formula & system & method & force pulling the Ti back (at 93.53 fs) [eV/Å] & force pulling the Ti back (at 113.18 fs) [eV/Å] & force pulling the Ti back (at 138.44 fs) [eV/Å] \\
\hline
bare TiN(111), ending in Ti & recoil ejection of Ti from the surface, outermost Ti atom with 3 Ti-N bonds to the surface, 7.34 eV recoil along the outward surface normal, 0.93 nm² cell, 0 K, single trajectory & r2SCAN molecular dynamics & 1.12 & 0.73 & 0.45 \\